formula; case; functional; remark; result
gaseous BH(PH3); name: hydrido(phosphine)boron; B2GP-PLYP-D3(BJ)//ωB97X-D3(BJ); not checked against measurements; "VIE 7.20 eV; adiabatic ionization potential 6.89 eV; adiabatic electron affinity EA_ad 0.37 eV; VDE (anion) 0.59 eV"
gaseous SO2F; name: fluorodioxosulfur; r²SCAN-D4//ωB97X-D3(BJ); not checked against measurements; "VIE 11.85 eV; adiabatic ionization potential 10.70 eV; VEA 2.66 eV; VDE (anion) 4.07 eV"
gaseous MnBr3; name: manganese tribromide; r²SCAN-D4//ωB97X-D3(BJ); not checked against measurements; "VIE 9.75 eV; adiabatic ionisation energy to the rearranged cation 9.96 eV; VEA 3.61 eV; adiabatic electron affinity EA_ad 4.13 eV; VDE (anion) 4.44 eV"
gaseous (SiMe2OMe)2O; name: 1,3-dimethoxytetramethyldisiloxane; B2GP-PLYP-D3(BJ)//ωB97X-D3(BJ); -; VIE 10.13 eV
gaseous CH2NHMe; name: methylaminomethyl radical; r²SCAN-D4//ωB97X-D3(BJ); not checked against measurements; VIE 6.72 eV
gaseous ScOF; name: fluorooxoscandium; ωB97M-V//ωB97X-D3(BJ); not checked against measurements; "VIE 9.98 eV; adiabatic ionization potential 9.27 eV; VEA 1.03 eV; adiabatic electron affinity EA_ad 1.11 eV; VDE (anion) 1.17 eV"
gaseous ZnCl(O2CH); name: chloro(formato)zinc; ωB97M-V//ωB97X-D3(BJ); not checked against measurements; "VIE 11.37 eV; adiabatic ionisation energy to the rearranged cation 10.77 eV; adiabatic electron affinity EA_ad 0.96 eV; VDE (anion) 2.24 eV"
gaseous SbS2; name: antimony disulfide; B2GP-PLYP-D3(BJ)//ωB97X-D3(BJ); not checked against measurements; "VIE 9.23 eV; adiabatic ionisation energy to the rearranged cation 7.47 eV; VEA 3.09 eV; adiabatic electron affinity EA_ad 3.36 eV; VDE (anion) 3.52 eV"